Calculated properties

GaCu4Pd7 (#164) was studied in PET-OMAD-S (machine-learned potential), where its lowest q = 0 optical phonon frequency ν_opt (minus sign if imaginary) equals 58.26 cm^-1.

Within EAM (force field), Cu4Ag5 (#139) is found to have a lowest q = 0 optical phonon frequency ν_opt (minus sign if imaginary) of 47.03 cm^-1.

Within rVV10, Sn2NbS4Se2 (#12) is found to have a lowest q = 0 optical phonon frequency ν_opt (minus sign if imaginary) of -82.34 cm^-1.

Within PET-OMAD-S (machine-learned potential), SnInCu (#216) is found to have a lowest q = 0 optical phonon frequency ν_opt (minus sign if imaginary) of 121.8 cm^-1.

Within DFT-PBEsol, Ir2NbTiY (#119) is found to have a lowest q = 0 optical phonon frequency ν_opt (minus sign if imaginary) of 103.8 cm^-1.

Within DFT-PBEsol, Ni5Fe (#47) is found to have a lowest q = 0 optical phonon frequency ν_opt (minus sign if imaginary) of 109.8 cm^-1.

Pd2Pt3Fe4 (#12) was studied in EAM (force field), where its lowest q = 0 optical phonon frequency ν_opt (minus sign if imaginary) equals 66.60 cm^-1.

SnTi2ZrSe8 (#12) was studied in rVV10, where its lowest q = 0 optical phonon frequency ν_opt (minus sign if imaginary) equals -77.23 cm^-1.

ZrScN2 (#166) was studied in DFT-PBEsol, where its lowest q = 0 optical phonon frequency ν_opt (minus sign if imaginary) equals 204.7 cm^-1.

ordered InTe0.5Se0.5 (#166) was studied in DFT-PBEsol, where its lowest q = 0 optical phonon frequency ν_opt (minus sign if imaginary) equals 80.59 cm^-1.

GaOsNbMg (#216) was studied in MACE-MPA-0 (machine-learned potential), where its lowest q = 0 optical phonon frequency ν_opt (minus sign if imaginary) equals 135.4 cm^-1.

Within PET-OMAD-S+D3(BJ) (machine-learned potential), RbCdInCl6 (P312) is found to have a lowest q = 0 optical phonon frequency ν_opt (minus sign if imaginary) of 32.56 cm^-1.

Within PET-OMat-S (machine-learned potential), Co3RuLa2 (#194) is found to have a lowest q = 0 optical phonon frequency ν_opt (minus sign if imaginary) of 37.47 cm^-1.

ZrGeSSe3 (#36) was studied in PET-OMat-S+D3(BJ) (machine-learned potential), where its lowest q = 0 optical phonon frequency ν_opt (minus sign if imaginary) equals 41.03 cm^-1.

Within DFT-PBEsol, Zn2CuAg (#119) is found to have a lowest q = 0 optical phonon frequency ν_opt (minus sign if imaginary) of 83.20 cm^-1.

Within MACE-MPA-0 (machine-learned potential), BiCuCa (#186) is found to have a lowest q = 0 optical phonon frequency ν_opt (minus sign if imaginary) of 58.44 cm^-1.